1. K2ZnPo2 (Ibam): r²SCAN+rVV10 shifted to the HSE06 gap long-wavelength refractive index 2.42, optical permittivity ε_opt 5.84, real part of the complex refractive index at 589 nm 2.82, Δn(λ → ∞) 0.142, refractive-index anisotropy at 589 nm 0.182, lowest photon energy with direct absorption coefficient α_dir ≥ 1 μm⁻¹ 2.09 eV